Formula  Symmetry  System  Method  Remark  Result
TiCl3  C2/c  neutral Cl vacancy (site 1 of 3), 32-atom cell  HISS  -  computed widest gap near the Fermi level 1.484 eV; computed gap between filled and empty levels 1.484 eV; net spin moment of the cell 9 μB; largest spin moment on one atom 1.358 μB
Y8Al  No. 139  (110) facet, 7.4 Å film  rMS-RPBEl  doubtful: it includes the strain energy of another functional's geometry  surface energy 0.99 J/m2